Calculated properties

vanadium (space group No. 229), tensile loading in the [100] direction, uniaxial stress state; r²SCAN; lateral strain in the [010] direction at 1% elongation: -0.4 %; lateral strain in the [010] direction at 2.5% elongation: -0.9 %; lateral strain in the [010] direction at 5% elongation: -1.6 %
Mo(110), with half a layer of O in threefold hollows (2×1), surface Mo atom (bonded to O and 10 Mo, and to C of the adsorbate; 1.1 Å below the adsorbate-free surface's top heavy atom) beside intact adsorbed tricarbonyl(1,3-cyclohexadiene)ruthenium, coverage 0.89 per nm²; r2SCAN ΔSCF on r2SCAN+rVV10 geometries (remark: its lab check passed, but had no case like this; a bond of the surface opens); BE(Mo 3d5/2) relative to the Fermi edge with single-line experimental calibration: 227.92 eV; binding energy offset of the molybdenum 3d5/2 photoemission peak from the substrate's own peak: 0.02 eV; Mo 3d5/2 BE shift from the substrate line (initial-state part only): 0.11 eV; final-state (screening) contribution to the Mo 3d5/2 binding energy shift from the substrate line: -0.09 eV
O-site Cl dopant in amorphous InGaZnO (In/Ga/Zn = 1/3/2), O site with Ga–O = 1.85 Å and In–O = 2.09, 2.09 Å before defect formation; DD-PBE0 (remark: a learned potential made the glass; not checked against measurements; one site in one model); Fermi level, counted upwards from the conduction band minimum, at which the ion takes two electrons and parts into a neutral O vacancy and a distant ion (charge +1): -0.16 eV
La,Ce-codoped polar orthorhombic (Pca2_1) Hf<sub>0.5</sub>Zr<sub>0.5</sub>O<sub>2</sub> with La on 6.25% and Ce on 3.12% of the cation sites and compensating vacancies on 1.56% of the O sites, stress-free boundary conditions, one quasirandom Zr<sub>15</sub>Hf<sub>14</sub>La<sub>2</sub>CeO<sub>63</sub> simulation cell, whole-cell polarization switching that swaps polar and spacer layers; HSE06 on r2SCAN+rVV10 geometries (remark: not checked against measurements); ferroelectric switching barrier: 41.2 meV per formula unit
monoclinic zirconium dioxide, complex of Zr-site La and Zr-site Nb (LaZr–NbZr), charge -1, spin 1/2, about C1 symmetry, nucleus: Nb with 7 O at 1.98 to 2.29 Å, part of the defect and with the most spin; HSE06 (remark: not checked against measurements); ⁹³Nb NQCC: -115 MHz; η: 0.79
gaseous BBr3(NHMe2)⁻, doublet, in loosely held pieces, anion of: tribromo(dimethylamine)boron; ωB97X-D3(BJ); Hirshfeld atomic charge of B: -0.06 e; min. signed Hirshfeld charge on one Br atom: -0.69 e; most positive Hirshfeld charge on a single Br atom: -0.20 e; Hirshfeld spin population on the B atom: 0.65; lowest Hirshfeld spin population (N<sub>α</sub> − N<sub>β</sub>) on one Br atom: 0.00; maximum Hirshfeld N<sub>α</sub> − N<sub>β</sub> on one Br atom: 0.11
zinc-blende indium(III) phosphide (space group No. 216), complex of P-site O and In-site Si (OP–SiIn), charge +1, spin 1/2, about Cs symmetry, nucleus: O with 1 Si at 1.62 Å and 1 In at 2.27 Å, part of the defect, 3.2 Å from the atom with the most spin; r2SCAN on HSE06 geometries (remark: this charge is never the stable one); ¹⁷O quadrupolar coupling constant C<sub>Q</sub>: -4.53 MHz; Voronoi spin population of the atom: 0.082 electrons
Al<sub>2</sub>O<sub>3</sub>/Si(001), O atom (bonded to 3 Al at 1.82 to 2.15 Å; 4.8 Å from the defect's centre; 6.5 Å into the amorphous Al2O3 from the interface) at an O vacancy (charge 0; 3.8 Å into the amorphous Al2O3 from the interface) in a stack; r2SCAN ΔSCF on HSE06 geometries (remark: atoms' shifts narrowly missed their lab check; one small model of the interface; includes a wider rearrangement of the stack; not converged with the cell's size); O 1s binding energy shift with respect to the same atom without the defect: 1.16 eV
metal-insulator-metal structure with Pt(111) electrodes and an amorphous HfO<sub>2</sub> dielectric, Hf atom (bonded to 6 O at 2.04 to 2.50 Å and 1 N at 2.22 Å; bonded to the added N; 3.0 Å into the amorphous HfO2 from the electrode's outer plane) at interstitial N (0.9 Å outside the electrode's outer plane) in a stack; r2SCAN ΔSCF (remark: atoms' shifts narrowly missed their lab check; one small model of the interface; the stack has a lower, rebuilt form; the shift's zero is unsure by a few tenths of an eV; the frozen core made Hf's shifts 21% too large in test molecules); Hf 4f binding energy minus its average over sites 3 to 5.5 Å from the metal in amorphous HfO<sub>2</sub> without the defect: -0.32 eV
4H-SiC(0001), with one H on each top Si atom, reaction Si-H* + InMe3 → Si-InMe2* + CH4 (ligand exchange on a hydrogen-ended surface), 0.98 nm² cell; transition-state theory on HSE06-D3(BJ)//r2SCAN+rVV10 with a CCSD(T) cluster correction (remark: not checked against measurements; on the hexagonally stacked one of this polytype's two terraces); log10 of the gas-surface reaction rate per available site (s⁻¹) at a reactant partial pressure of 1 Torr and 100 °C: -19.6; log10 of the gas-surface reaction rate per available site (s⁻¹) at a reactant partial pressure of 1 Torr and 200 °C: -15.5; log10 of the gas-surface reaction rate per available site (s⁻¹) at a reactant partial pressure of 1 Torr and 300 °C: -12.8; log10 of the gas-surface reaction rate per available site (s⁻¹) at a reactant partial pressure of 1 Torr and 400 °C: -10.9; log_10 k(100 °C) for barrier crossing by the adsorbed reactant (k in s⁻¹): -13.7; log_10 k(200 °C) for barrier crossing by the adsorbed reactant (k in s⁻¹): -8.2
Pt2Si (space group I4/mmm); PBEsol on rescaled r2SCAN geometries (remark: not checked against measurements); ballistic conductance per cross-sectional area of the bulk crystal for [001] transport at 300 K: 1.00 ×10¹⁵ S/m²
nitrogen substituting for oxygen near the interface of amorphous HfO<sub>2</sub> on amorphous In<sub>3</sub>GaZn<sub>2</sub>O<sub>8</sub>, distance to interface 1 = 6.4 Å, in a-In<sub>3</sub>GaZn<sub>2</sub>O<sub>8</sub>, nearest neighbors 1 × Ga, 2 × In, 1 × Zn; HSE06 (remark: one site in one model; a metastable level; the glass itself may hold the carrier; this method missed its lab check; includes rebonding); vertical transition level relative to the a-In<sub>3</sub>GaZn<sub>2</sub>O<sub>8</sub> valence band maximum, q = 0 → -1: 2.98 eV; lattice relaxation energy following the vertical 0 → -1 transition: 1.25 eV; vertical transition level relative to the a-In<sub>3</sub>GaZn<sub>2</sub>O<sub>8</sub> valence band maximum, q = -1 → 0: 0.57 eV; lattice relaxation energy following the vertical -1 → 0 transition: 1.16 eV; 1D configuration coordinate offset ΔQ, charge states 0/-1: 9.1 amu^½ Å
C dangling bond (backed by three C, a C on a Si site of the top layer) with added SH near the interface of SiO2 on the polar faces of 4H-SiC (model 4), interface 1 (SiO<sub>2</sub> on the silicon face, (0001), of 4H-SiC), 1.1 Å into the 4H-SiC; TASK (remark: one site in one model; one charge is only metastable; a lower structure may be missing; its depth differs with its charge; the same calculation in HSE06 missed its lab check); thermodynamic charge-state transition energy (+1/0) measured from the valence band top of 4H-SiC: -0.45 eV
F diffusing outward at the Rh(111) surface, the most weakly bound atom of an adsorbed layer of 5.3 F atoms/nm² (3 per cell), with the others left on the surface, from its most stable site 2.15 to 4.3 Å deep to that on the surface; r2SCAN+rVV10 + harmonic transition-state theory on rescaled rev-vdW-DF2 geometries and vibrations (remark: not checked against measurements; the slab may have a lower magnetic state; a host atom moved far off its site; metastable, as a structure with a displaced host atom lies lower; a lower route may have been missed); log₁₀(k/s⁻¹) at 200 °C: 0.5; log₁₀(k/s⁻¹) at 300 °C: 2.5; log₁₀(k/s⁻¹) at 400 °C: 4.0
(101) surface of α-cristobalite SiO<sub>2</sub> with 4.9 Q³ silanols per nm², reaction O-Al(iBu)2* → O-AlH(iBu)* + Me2C=CH2 (β-hydride elimination; following O-H* + Al(iBu)3 → O-Al(iBu)2* + isobutane; the grafted Al is bonded to one O and one OH of the surface), lateral cell size 1.63 nm²; transition-state theory on HSE06-D3(BJ)//r2SCAN+rVV10 (remark: not checked against measurements; a higher saddle may lie on the way; the products lie above the transition state); log₁₀[k(100 °C)/s⁻¹] for the barrier-crossing step: -9.1; log₁₀[k(200 °C)/s⁻¹] for the barrier-crossing step: -4.3; log₁₀[k(300 °C)/s⁻¹] for the barrier-crossing step: -1.2; log₁₀[k(400 °C)/s⁻¹] for the barrier-crossing step: 1.1
SiHF2 adsorbed on Ir(100); rev-vdW-DF2; shortest Si–Ir bond length between adsorbate and surface: 2.36 Å; F–Si bond length in the adsorbate: 1.61 Å; Si–H bond length in the adsorbate: 1.49 Å